| formula | symmetry | case | theory | calculated band gap [eV] |
|---|---|---|---|---|
| SnSi₇ | Amm2 | -2% biaxial strain parallel to (001) | PBEsol0 | 1.2 |